We ran r2SCAN+D3(BJ) on Si2SSe3 (space group C2/m, no. 12) (ordered C2/m structure with 50% unlike-atom pairs) and found that its average electron effective mass is 0.78 m_0.

When Li7Rh (space group Fm-3m, no. 225) is calculated with HSE12s, the N(E) within ~0.2 eV of EF is 0.345 states/eV per atom.

We ran GGA-PBEsol on Ti3NbNi2 (space group P4/mmm) and found that its volumetric mass density is 6.845 g cm⁻³, its nearest-neighbor distance averaged over all atoms is 2.624 angstrom, its unit cell dimension a is 3.084 angstrom, its c is 9.027 angstrom and its mean distance between the nickel site and the 13 closest atoms is 2.764 angstrom.

We ran PBE0-1/3 on MgHg3STe3 (space group R3m, no. 160) and found that its calculated Eg is 1.2 eV.